First-principles data

crystal & symmetry & system & functional & remark & result \\
\hline
Nb3CaBa2O9 & No. 65 & - & LDA & - & density of states within about 0.4 eV of the Fermi level 0.235 states/eV per atom \\
TcReB4 & No. 12 & ε_biax = +1.5% in the (001) plane, all other strains zero & GGA-PBEsol & - & density of states within about 0.4 eV of the Fermi level 0.228 states/eV per atom; energy relative to the unstrained cell 11.00 meV/atom; mean in-plane stress, positive in tension 12.95 GPa \\
TiZrHfN3 & No. 156 & (0001) plane strained biaxially by +1.6% & GGA-PBEsol & - & density of states within about 0.4 eV of the Fermi level 0.347 states/eV per atom; energy relative to the unstrained cell 8.581 meV/atom; mean in-plane stress, positive in tension 7.636 GPa \\
CoMnSc & No. 38 & - & GGA-PBE & doubtful & density of states within about 0.4 eV of the Fermi level 1.093 states/eV per atom; spin polarisation near the Fermi level -0.93 %; largest spin moment on one atom 2.217 μB \\
TaTe2 & Pa-3 & - & LDA (VWN) & - & density of states within about 0.4 eV of the Fermi level 1.205 states/eV per atom \\
MnFeNi2 & Pmmm & +1% biaxial strain in the (001) plane & AM05 & - & density of states within about 0.4 eV of the Fermi level 0.972 states/eV per atom; largest spin moment on one atom 2.887 μB \\
CuCoTa & No. 63 & +4.5% [001]/[010] shear strain & GGA-PBEsol & - & density of states within about 0.4 eV of the Fermi level 1.186 states/eV per atom; spin polarisation near the Fermi level -3.07 %; largest spin moment on one atom 0.901 μB; energy relative to the unstrained cell 6.451 meV/atom; shear stress 3.632 GPa \\
Ni2Fe & No. 69 & - & GGA-PBEsol & - & density of states within about 0.4 eV of the Fermi level 1.009 states/eV per atom; spin polarisation near the Fermi level -42.20 %; largest spin moment on one atom 2.558 μB \\